First-principles data

aqueous [Ce(C2O4)2(OH)(H2O)4]²⁻ ion, capped square antiprismatic, doublet, ligand bound by 4 carboxyl O; ligand, in any protonation state: oxalate by B3LYP-D4/C-PCM with 12 explicit outer waters => mean bond length from Ce to the ligand's carboxyl O 2.532 Å, mean bond length from Ce to hydroxide 2.484 Å, mean bond length from Ce to water 2.697 Å, number of hydrogen bonds donated to the outer waters 6, number of hydrogen bonds accepted from the outer waters 10
[Ce(C10H12N2O8)(H2O)2] in water, dodecahedral, singlet, ligand bound by 2 amine N and 4 carboxyl O; ligand, in any protonation state: ethylenediaminetetraacetate by B3LYP-D4/C-PCM with 12 explicit outer waters => mean bond length from Ce to the ligand's carboxyl O 2.293 Å, mean bond length from Ce to the ligand's amine N 2.707 Å, mean bond length from Ce to water 2.428 Å, number of hydrogen bonds donated to the outer waters 4, number of hydrogen bonds accepted from the outer waters 7
aqueous [Ce(CHO2)(H2O)7]²⁺ ion, dodecahedral, doublet, ligand bound by 1 carboxyl O; ligand, in any protonation state: formate by B3LYP-D4/C-PCM with 12 explicit outer waters => mean bond length from Ce to the ligand's carboxyl O 2.512 Å, mean bond length from Ce to water 2.587 Å, number of hydrogen bonds donated to the outer waters 13, number of hydrogen bonds accepted from the outer waters 4
aqueous [Ce(C2H3O2)2(H2O)6]²⁺ ion, bicapped square antiprismatic, singlet, ligand bound by 4 carboxyl O; ligand, in any protonation state: acetate by B3LYP-D4/C-PCM with 12 explicit outer waters => mean bond length from Ce to the ligand's carboxyl O 2.484 Å, mean bond length from Ce to water 2.490 Å, number of hydrogen bonds donated to the outer waters 11, number of hydrogen bonds accepted from the outer waters 3